Calculated properties

At the r2SCAN+SOC level, NiAuIn2 [P-3m1] shows a density of states within about 0.2 eV of the Fermi level of 0.402 states/eV per atom and a mean Fermi velocity of 8.714 10⁵ m/s.
At the HISS level, AuInSc [P-6m2, #187] shows a density of states within about 0.2 eV of the Fermi level of 0.498 states/eV per atom and a mean Fermi velocity of 5.844 10⁵ m/s.
At the DFT-r2SCAN level, the (10-10) face of Cu$_{2}$In$_{3}$Y$_{3}$ [P-62m, #189] (12.9 Å thick film) shows a mean distance to the nearest neighbour of 2.842 Å, a distance between the film's outermost nuclei of 11.36 Å and a shortest distance between two atoms of 2.702 Å.
At the DFT-PBEsol level, a sodium-on-lanthanum substitution in rhombohedral GaLaO$_{3}$ (substituted fraction x = 1/6) (remark: doubtful: the moment doesn't fit the electron count, so bands are partly filled on this k-mesh) shows a net spin moment of the cell of 1.894 μB and a largest spin moment on one atom of 0.218 μB.
According to DFT-r2SCAN, the (001) face of BPtV [Cmcm, #63] (10.2 Å thick film) has a work function of 4.56 eV.
According to DFT-HSE06, a platinum-on-copper substitution in CuO$_{3}$Sr$_{2}$ [Immm, #71] (substituted fraction x = 1/5) has a density of states within about 0.4 eV of the Fermi level of 0.052 states/eV per atom.
According to DFT-HSE06, a gallium-on-aluminum substitution (next to 6 Al and 8 Ru) in Al$_{4}$CuRu$_{3}$ [Pmmm, #47] (substituted fraction x = 1/16) has a density of states within about 0.4 eV of the Fermi level of 0.180 states/eV per atom.
According to DD-r2SCANH, Pd substituting for Sc in wolframite-type ScTaO4 [P2/c] (1 in 4) (remark: doubtful) has a theoretical widest gap near the Fermi level of 1.950 eV.
According to DFT-r2SCAN, Hf3GeO8 [P2] has a mean distance from Ge to its 6 nearest neighbours of 1.926 Å and a mean distance from Hf to its 6 nearest neighbours of 2.082 Å.
At the DFT-PBEsol level, a barium-on-calcium substitution in CCa$_{2}$Co [I-42d, #122] (substituted fraction x = 1/12) shows a density of states within about 0.4 eV of the Fermi level of 0.613 states/eV per atom.
According to DFT-HSE06, a zinc-on-manganese substitution in Al$_{2}$CoIr$_{2}$MnTi$_{2}$ [P-4m2, #115] (substituted fraction x = 1/4) has a density of states within about 0.4 eV of the Fermi level of 0.189 states/eV per atom, a spin polarisation near the Fermi level of 72.08 %, a net spin moment of the cell of 7 μB and a largest spin moment on one atom of 4.044 μB.
According to DFT-r2SCAN, the (010) face of Ga$_{5}$Ge [Cmmm, #65] (6.0 Å thick film) has a work function of 4.60 eV.